{"formula": "Mn4CaGe6", "sg": "I-42m", "xc": "r²SCAN", "average Bader charge of Ca [e]": 1.40, "average Bader charge of Mn [e]": 0.33, "average Bader charge of Ge [e]": -0.45}
{"formula": "Pt15Zn4Sn", "sg": "P4/mmm", "xc": "r²SCAN", "average Bader charge of Pt [e]": -0.30, "average Bader charge of Zn [e]": 0.81, "average Bader charge of Sn [e]": 1.24}
{"formula": "MgTiO4B", "sg": "Pmc21", "xc": "r2SCAN+U", "average Bader charge of Mg [e]": 1.77, "average Bader charge of Ti [e]": 2.07, "average Bader charge of B [e]": 2.42, "average Bader charge of O [e]": -1.56}
{"formula": "Pd6BaSb4", "sg": "P-6m2", "xc": "r²SCAN", "average Bader charge of Ba [e]": 1.22, "average Bader charge of Pd [e]": -0.34, "average Bader charge of Sb [e]": 0.20}
{"formula": "C14H20N2O3S", "sg": "P-1", "xc": "r2SCAN+rVV10", "average Bader charge of C [e]": 0.18, "average Bader charge of H [e]": 0.05, "average Bader charge of O [e]": -1.31, "average Bader charge of N [e]": -1.37, "average Bader charge of S [e]": 3.13}
{"formula": "BiSnAu3", "sg": "P21/c", "xc": "r²SCAN", "average Bader charge of Au [e]": -0.47, "average Bader charge of Sn [e]": 0.78, "average Bader charge of Bi [e]": 0.63}
{"formula": "Zn4PtMn", "sg": "P21/m", "xc": "r²SCAN", "average Bader charge of Mn [e]": 0.67, "average Bader charge of Pt [e]": -1.18, "average Bader charge of Zn [e]": 0.13}
{"formula": "PtLaBaTe3", "sg": "Cmcm", "xc": "r2SCAN+rVV10", "average Bader charge of Ba [e]": 1.38, "average Bader charge of La [e]": 1.68, "average Bader charge of Pt [e]": -0.67, "average Bader charge of Te [e]": -0.80}
{"formula": "Pt8Cu2Au", "sg": "C2/m", "xc": "r²SCAN", "average Bader charge of Pt [e]": -0.12, "average Bader charge of Cu [e]": 0.45, "average Bader charge of Au [e]": 0.03}
{"formula": "C8H12Cl2CuN6", "sg": "P21/c", "xc": "r2SCAN+rVV10", "average Bader charge of Cu [e]": 1.10, "average Bader charge of C [e]": 0.63, "average Bader charge of N [e]": -0.98, "average Bader charge of H [e]": 0.09, "average Bader charge of Cl [e]": -0.67}
{"formula": "PuCs4F7", "sg": "C2/m", "xc": "r2SCAN+U", "average Bader charge of Cs [e]": 0.91, "average Bader charge of Pu [e]": 2.27, "average Bader charge of F [e]": -0.84}
{"formula": "Rb2SiSeS2", "sg": "C2/m", "xc": "r2SCAN+rVV10", "average Bader charge of Rb [e]": 0.82, "average Bader charge of Si [e]": 2.56, "average Bader charge of Se [e]": -1.32, "average Bader charge of S [e]": -1.44}